Computed values

Formula  Symmetry  Functional  Result
NaLiPuCl6  P-31c  r2SCAN+rVV10  N_V (300 K) 1.1e+20 per cm³; VB1–VB2 splitting in the spin channel of the VBM 0.00 eV; absolute energy difference between the majority- and minority-spin VBMs 0.75 eV
WFe2Zn  Fm-3m  DFT (r2SCAN)  shortest Fe–Zn distance 2.56 angstrom; shortest W–Fe distance 2.56 angstrom